First-principles data

Crystal; Space group; System; Theory; Remark; Result
orthorhombic potassium difluorophosphate (KPO2F2); Pnma; -; HSE06; -; formation enthalpy -2.62 eV/atom
tetragonal CaMg6VO8; P4/mmm; neutral vanadium antisite on the magnesium site (site 2 of 3), pure-element reservoirs, 32-atom supercell; HSE06; doubtful: it includes the strain energy of another functional's geometry; formation energy E_f 0.65 eV
Ti3TaIn2C2; P3m1; (11-20) surface, 7.8 Å film; r2SCAN+SOC; -; electron work function 3.53 eV
1T-niobium diselenide; -; zinc incorporated on the niobium sublattice, 1 out of 9; r2SCAN+rVV10; -; energy of substitution 2.31 eV